crystal, symmetry, case, theory, remark, result
α-cristobalite SiO2(101) with 4.9 Q³ silanols/nm², -, "C atom (in C9H24HfN3O3; bonded to 2 H, N and C; one of 2 alike) of the adsorbed product of the step O-Hf(NEtMe)3* + O3 → O-Hf(NEtMe)2(NMeCHMe-OOOH)* (earlier: Hf(NEtMe)4 binds at O-H and loses NEtMe as HNEtMe), 0.61 nm⁻² coverage", HSE06 ΔSCF on r²SCAN+rVV10 geometries, "its lab check passed, but had no case like this; the product may have lower forms", carbon 1s ionisation energy referred to the adsorbate-free surface's vacuum level after calibration against a single measured line 290.78 eV
clean Cu(111), -, "ordered monolayer of the thiol C11H24OS (R-SH → RS* + ½ H2, R = 11-hydroxyundecyl), molecules packed at 4.55 per nm², 1 to a cell", rev-vdW-DF2, without the metal adatoms that real thiolates bind, gauche defect count of the molecular tails 0 per cell; average number of molecule–surface bonds 2 per molecule; mean S_ads–Cu_surf bond length 2.29 Å
Ba2NiSi3, P-62m, r2SCAN structure, LAK, -, mean Fermi velocity vF 4.46 ×10⁵ m/s
Si(001)-(2×1)-H surface with the in-plane lattice strained +3.0% from its unstrained value, -, "reaction SiH4(g) + H* → SiH3* + H2(g) (exchange with a surface group; the molecule's Si atom gives one of its own H atoms to the leaving group, and takes the surface's) at a surface Si atom, 2.51 nm² simulation cell", rev-vdW-DF2//r²SCAN+rVV10, not checked against measurements, "binding energy before reaction (negative if bound) -0.22 eV; ΔE_rxn from the separated reactants to the separated products -0.21 eV; reaction energy ΔE, separated reactants → adsorbed products (before desorption) -0.23 eV; ΔE_des of the gaseous product 0.02 eV"
"vacancy-compensated layered hexagonal Al0.67Sc0.33N (buckling fixed at zero, 12.5 cation% Be, 4.17% of N sites vacant)", -, "cell and ions relaxed to zero stress, single Al26Sc16Be6N46 SQS cell", DFT (r2SCAN), not checked against measurements, unit-cell dimension a 3.410 Å; c-axis lattice constant 4.314 Å
β-ZrF4(100) with one ZrF4 adunit, -, "ligand transfer F* + SiCl4 → Cl* + SiFCl3, which hands Cl to the added Zr atom (originally bonded to 6 F), in-plane supercell area: 1.54 nm2", r²SCAN+rVV10, -, zero-point energy contribution to the activation energy from the adsorbed state 0.01 eV; ΔZPE of the transition state relative to the separated reactants 0.03 eV; ZPE correction to E_ads before reaction 0.02 eV; ΔZPE of reaction (separated reactants → separated products) 0.01 eV
monoclinic ZrO2, P21/c, "Ga substitutional on Zr (GaZr), charge -1, atom: O with 1 Ga at 2.11 Å and 3 Zr at 2.14 to 2.29 Å, 2.1 Å from the defect", HSE06 ΔSCF on r²SCAN geometries, such values missed their lab check, oxygen 1s core-electron binding energy minus its value at the same site in the defect-free lattice -0.50 eV; O 1s XPS chemical shift vs. the mean of all oxygen sites in the defect-free crystal -0.25 eV
gas-phase dissociative electron attachment e⁻ + SeCl(NEtMe) → SeCl + NEtMe⁻, -, -, PBE0-D3(BJ)//ωB97X-D3(BJ), not checked against measurements, thermochemical threshold Eth(0 K) 1.77 eV
"B–Br pair (neutral atoms, isolated)", -, "lowest-lying state found, central collision (b = 0), energy in the centre-of-mass frame", scalar-relativistic ωB97M-V, not checked against measurements, closest-approach distance at 1000 eV 0.3589 Å; closest-approach distance at 3000 eV 0.2143 Å
ZnO (P63mc) with F on 6.25% of the O sites (2.6×10²¹ cm⁻³), -, "periodic array of neutral dopants, at the undoped r2SCAN lattice, no spin-orbit coupling", TASK on r²SCAN geometries, not checked against measurements, number of free electrons per dopant atom 1
a regular C-C bond with added 2 F near the interface of SiO2 on the polar faces of 4H-SiC (model 4), -, "1.1 Å into the 4H-SiC from interface 1, the Si face, (0001), of 4H-SiC against SiO2", TASK, one site in one model; shallow levels aren't counted; the passivant doesn't stay bonded at the defect; the defect moves or rebonds away from this site, stable charge state q at EF = EV (4H-SiC) 1 e; thermodynamically stable charge state with the Fermi level at the 4H-SiC CBM -2 e
intermediate species in the vapor-phase ligand exchange of CuI with Al(CH3)3 producing Cu(CH3) and Al(CH3)2I, -, "spin multiplicity 1, containing both the breaking and the forming bonds", ωB97X-D3(BJ), -, Al–I distance (bond formed in the reaction) 2.81 Å; Mayer bond order of the new Al–I bond made by the reaction 0.43
CH3Cl_ad → CH3_ad + Cl_ad on the (010) facet of ScSi terminated by both Sc and Si (axis lengths c < a < b), -, -, harmonic transition-state theory on optB88-vdW//rev-vdW-DF2, the same calculation in rev-vdW-DF2 missed its lab check on barriers; the program warned about an electronic state, "log10 of the forward rate constant in s⁻¹ at 200 °C 11.9; log10 of the forward rate constant in s⁻¹ at 300 °C 12.0; log10 of the forward rate constant in s⁻¹ at 400 °C 12.0; log10 of the reverse rate constant in s⁻¹ at 300 °C, per site at unit coverages -12.4"
the aqueous equilibrium [In(OH)2(H2O)4]⁺ ⇌ [In(OH)3(H2O)3] + H⁺, -, -, ωB97M-V/SMD//B3LYP-D4 with 12 explicit outer waters plus a DLPNO-CCSD(T) correction found without them, the same calculation in ωB97M-V/SMD missed its lab check; the method's mean absolute error on like measurements is 1.9 log units, −log Ka at 25 °C 8.1
F_i in a-In-Ga-Zn-O (In:Ga:Zn = 3:2:1), -, "site occupied as fluoride at defect charge -1, F sitting 2.00 and 2.40 Å from two Zn cations and 2.26 Å from one In, electron chemical potential at the CBM, ½F2 reference state", HSE06 (relaxed in HSE06), a learned potential made the glass; not checked against measurements; one site in one model, "E_form, charge state -1 -3.08 eV"
alpha-AlF3, R-3c, interstitial W (W_i), DFT (r2SCAN), this charge state isn't settled, "closest tungsten–fluorine distance, charge state -1 2.04 Å; closest tungsten–fluorine distance, charge state -2 1.98 Å"